compound & space group & case & functional & remark & near-Fermi-level density of states (DOS, window half-width ≈ 0.4 eV) [states/eV per atom] \\
\hline
Ti₄S₄Te₃Se & P3m1, No. 156 & - & DFT-LDA & - & 0.425 \\
GaIn₃Se₆ & R3, No. 146 & - & DFT (PBE) & doubtful & 0.052 \\
Al₄TaTi & Imma, No. 74 & Ti_Ta⁰ defect, 24-atom supercell & DFT (PBEsol) & - & 0.478 \\
S-phase Al₂CuMg & - & V_Al⁰ defect, 32-atom supercell & DFT (PBE) & - & 0.305 \\
TlY₃P₄ & Pm3̄m, No. 221 & - & revTPSS & - & 0.265 \\
In₃NPSb & P3m1, No. 156 & P_Sb⁰ defect, 24-atom supercell & WC & - & 0.188 \\
NbSiC2 & P63mc & Sc substituting for Nb, 1 in 8 & rVV10 & - & 0.365 \\
Hf4CN3 & I4/mmm & B substituting for N (site 2 of 2), 16.7% B & rVV10 & - & 0.227 \\
MgLi₇ & P6̄m2, No. 187 & - & DFT (PBEsol) & - & 0.452 \\
Hf₂NP & R3̄m, No. 166 & C_N defect, doped with 14.3% carbon & DFT (PBE) & - & 0.249 \\
HfTi₂CN₂ & P3m1, No. 156 & P_N defect (next to 3 Hf and 3 Ti), doped with 25% phosphorus & WC & - & 0.328 \\
C40 niobium disilicide & - & - & rSCAN & - & 0.306 \\